Crystal & Symmetry & Theory & Remark & Result \\
\hline
lithium iron germanide (Li4Fe3Ge) & R32, No. 155 & DFT-PBE & - & volume per atom 14.3 A^3/atom \\
intermetallic Co2NiMn & I4/mmm, No. 139 & SevenNet-0 (machine-learned potential) & doubtful: it relaxed to a cell whose proportions differ from the given one's by over 8%; without LO-TO splitting & maximum zone-center phonon frequency (no LO-TO splitting) 240 cm⁻¹ \\
intermetallic Eu2Ni2Tl & P4/mbm, No. 127 & PBE+U & - & largest local magnetic moment (spin contribution) 6.740 μ_B \\
ordered Ta0.5Nb0.5N & P-6, No. 174 & PW91 & doubtful: it includes the strain energy of another functional's geometry & heat of formation -1.40 eV per atom \\